{"compound": "Sr2FeH6", "space_group": "Fm-3m, no. 225", "method": "r²SCAN", "conduction-band Fröhlich electron–phonon coupling constant": 2.98, "stabilisation energy of the electron polaron [meV]": 141, "polaron effective mass m*_p (electron) [m₀]": 2.4, "mean LO phonon frequency ω_LO [meV]": 45}
{"compound": "Li4TeO5", "space_group": "P-1", "method": "r²SCAN", "conduction-band Fröhlich electron–phonon coupling constant": 3.10, "stabilisation energy of the electron polaron [meV]": 217, "polaron effective mass m*_p (electron) [m₀]": 1.3, "Fröhlich α (holes)": 6.90, "mean LO phonon frequency ω_LO [meV]": 67}
{"compound": "Ag2CdSiTe3S", "space_group": "Cm", "method": "r²SCAN+rVV10 and r²SCAN", "conduction-band Fröhlich electron–phonon coupling constant": 0.292, "stabilisation energy of the electron polaron [meV]": 6.2, "polaron effective mass m*_p (electron) [m₀]": 0.14, "Fröhlich α (holes)": 0.686, "h⁺ polaron binding energy [meV]": 14, "hole effective mass including the polaron correction [m₀]": 0.70}
{"compound": "BiCd2O2(AsO4)", "space_group": "Cmc21, no. 36", "method": "r²SCAN", "conduction-band Fröhlich electron–phonon coupling constant": 3.35, "stabilisation energy of the electron polaron [meV]": 153, "polaron effective mass m*_p (electron) [m₀]": 2.2, "Fröhlich α (holes)": 6.49, "mean LO phonon frequency ω_LO [meV]": 44}